Simulation summary

Crystal  Symmetry  Functional  Result
RuPt₃  Pm3̄m  PBE  volume 15.2 Å³ per atom
K₂CoO₂  Pnma  r2SCAN+rVV10  net moment 0.00 μB per atom